Simulation summary

β-Ga2O3 (C2/m) with Ti on 4.17% of the Ga sites (1.6×10²¹ cm⁻³) (periodic array of neutral dopants, site beside 6 O, at the undoped r2SCAN lattice, site symmetry m, no spin-orbit coupling) was studied in LAK on r²SCAN geometries (remark: not checked against measurements), where its calculated undoped host band gap equals 3.243 eV. Within LAK on r²SCAN geometries, 4H-SiC:B (P63mc, [B] = 1.0×10²¹ cm⁻³, 2.08% of Si sites) (periodic array of neutral dopants, site beside 4 C (hexagonal), at the undoped r2SCAN lattice, site symmetry 3m, no spin-orbit coupling) (remark: not checked against measurements) is found to have a calculated undoped host band gap of 3.008 eV. Si (Fd-3m) with B on 1.56% of the Si sites (7.7×10²⁰ cm⁻³) (periodic array of neutral dopants, at the undoped r2SCAN lattice, no spin-orbit coupling) was studied in LAK on r²SCAN geometries (remark: not checked against measurements), where its calculated undoped host band gap equals 1.137 eV. Within r²SCAN, ZnO in the P63mc structure containing 8.8×10²⁰ fluorine impurities per cubic centimeter on 2.08% of the oxygen lattice positions (periodic array of neutral dopants, at the undoped r2SCAN lattice, no spin-orbit coupling) (remark: not checked against measurements) is found to have a calculated undoped host band gap of 1.232 eV.